Simulation summary

Task: estimate the rev-vdW-DF2 result for the reaction MoCp(CO)* → Mo(Cp)* + CO* on Mo(111).
Answer: TS Mo···C distance (bond cleavage) 2.28 angstrom, ν_imag of the transition state (magnitude, slab frozen) 137 1/cm, net atomic Bader charges summed over the adsorbate in the transition state -0.65 e and ZPE correction to the forward barrier 0.02 eV

Q: What does r2SCAN+rVV10 give for single silver adatom on suspended monolayer MoS₂ (1H polytype) without defects (at the transition state for passing through)?
A: The absolute out-of-plane displacement from the sheet mid-plane is 0.00 angstrom, the atoms-in-molecules (AIM) charge on Ag is 0.19 e, the local magnetic moment on the Ag atom from Hirshfeld partitioning is 0.05 μ_B, the net spin moment is 1 μ_B, the shortest Ag-S distance is 2.37 angstrom and the shortest Ag-Mo distance is 2.44 angstrom.

Task: estimate the DFT-r2SCAN result for the V_Sn-Ti_Sn complex in rutile stannic oxide (in the lowest form on its migration path) (remark: an unsure charge correction; not checked against measurements).
Answer: relaxation volume ΔV_rel of the -4 charge state, Fermi energy at the valence band edge 7.1 Å^3 and relaxation volume ΔV_rel of the -4 charge state, Fermi energy at the conduction band edge -27.2 Å^3

Q: What does r2SCAN-D4/SMD//B3LYP-D4 with 12 explicit outer waters give for the reaction [Bi(H₂O)₈]³⁺ + C₃H₄N₂ ⇌ [Bi(C₃H₄N₂)(H₂O)₇]³⁺ + H₂O in aqueous solution (ligand, in any protonation state: imidazole) (remark: the same calculation in ωB97M-V/SMD missed its lab check; the method's mean absolute error on like measurements is 1.9 log units)?
A: The log₁₀ K_bind (25 °C) is 2.2.

Task: estimate the HSE06-D3(BJ)//r2SCAN+rVV10 result for tetrakis(dimethylamido)hafnium adsorbed on a full inhibitor layer of acetic acid (bound by AcOH + OH* → C2H3O2* + H2O; 3.4 per nm²), less one molecule per cell, on amorphous WO₃ slab with a surface OH density of 4.1 per nm², modeling the native oxide on tungsten (1.46 nm² cell) (remark: not checked against measurements; one patch of a glass that a learned potential made).
Answer: molecular ΔE_ads (negative for binding) -1.45 eV

Q: What does ωB97M(2)//PBE0-D3(BJ) give for the gas-phase reaction Al(CH3)ClI → AlCl + CH3I (remark: not checked against measurements)?
A: The enthalpy change for the reaction at 298 K is 253.8 kJ/mol.

Task: estimate the DFT-r2SCAN result for Mg/Nb co-substituted wurtzite GaN with cation-site fractions of 8.33% Mg and 4.17% Nb (stress-free, one quasi-random Ga42Mg4Nb2N48 cell, uniform polarization reversal through the layered hexagonal structure) (remark: not checked against measurements).
Answer: switching barrier Eb 396.3 meV per formula unit, reaction energy of polarization switching, E_final − E_initial, without dopant rearrangement 3.6 meV per formula unit and Ps along c (ΔP/2) 130.1 μC cm⁻²

Q: What does DFT-r2SCAN give for cleavage along the (101̄1) plane of silicon dioxide (SiO₂) [P3₁21] (α-quartz structure) (remark: this method missed its lab check; the slab may have begun to change phase, so it may depend on the thickness; the indices depend on the axes' setting, which may be turned 180° about c from the usual one; leaves out plastic flow and lattice trapping)?
A: The Griffith K_Ic for the least tough crack-front direction is 0.453 MPa m^0.5 and the mode I critical stress intensity factor from the Griffith criterion, maximized over crack-front directions is 0.46 MPa m^0.5.

Task: estimate the rev-vdW-DF2 result for the reaction CNH* → CN* + H* on Si-terminated TaSi2(10-12) (remark: not checked against measurements; the surface itself rearranges).
Answer: reaction energy with each species adsorbed separately 0.28 eV

Q: What does DFT-PBEsol give for the band of the symmetric Ru-O stretch of OH bonded to three Ru (mixed with the skeletal bend at Ru bonded to O and 9 Ru; one mode per cell) at the reacting site after the step H2O → OH* + H* (H2O dissociates at a bond to H) on bare Ru(0001) (1.0 nm² cell) (remark: such values missed their lab check in r2SCAN+rVV10; the product may have lower forms)?
A: The harmonic vibrational wavenumber ν̃ is 453 1/cm.

Q: What does rev-vdW-DF2 give for Al(C₂H₅)Br dissociation into AlBr and C₂H₅ on the Al-terminated (110) surface of γ-TiAl (remark: this method missed its lab check)?
A: The activation energy (Ea) relative to the adsorbed reactant state is 0.38 eV.

Q: What does harmonic transition-state theory on rev-vdW-DF2 give for the reaction CNH2* → NH2* + C* on Mo/N-terminated β-Mo2N(001) (remark: this method missed its lab check on barriers)?
A: The log10 of the forward rate coefficient in s⁻¹ at 200 °C is 7.8, the log10 of the forward rate coefficient in s⁻¹ at 300 °C is 8.8, the log10 of the forward rate coefficient in s⁻¹ at 400 °C is 9.5 and the common logarithm of the rate constant of the back reaction in s⁻¹ per site, at 300 °C and unit coverages is 0.5.

Q: What does r2SCAN+rVV10 give for the band of the symmetric Pt-O stretch of O bonded to three Pt (4 modes per cell) on Pt(111), with a quarter layer of O in fcc hollows (2×2) (1.1 nm² cell)?
A: The mean internuclear distance r of the bonds taking part in the stretch is 2.019 angstrom and the longitudinal interatomic force constant (Cartesian IFC) of the bond is 9.4 eV/Å².

Task: estimate the ωB97M-V without VV10//ωB97X-D3(BJ) result for gaseous MgCl(NCO) (name: chloro(isocyanato)magnesium) (remark: not checked against measurements).
Answer: electronic contribution to the mean static polarizability 8.11 Å^3

Task: estimate the PBE0-D3(BJ)//ωB97X-D3(BJ) result for the O-loss channel forming BCl⁻ in DEA to gaseous BOCl (remark: not checked against measurements).
Answer: thermochemical threshold at 0 K 8.12 eV

Q: What does r2SCAN+rVV10//rev-vdW-DF2 give for the reaction Ta(NH2)(Cp)* → Ta(Cp)* + NH2* on N-terminated ε-TaN(10-11) (remark: the same calculation in rev-vdW-DF2 missed its lab check)?
A: The activation energy (Ea) relative to the adsorbed reactant state is 0.61 eV.